A neutral In vacancy in InGaTe2 (space group P-6m2) (32-atom cell) was studied in PBE+D3(BJ), where its average outward relaxation of the first-neighbor shell around the defect equals -0.733 Å and its maximum atomic displacement in the host lattice equals 1.340 Å.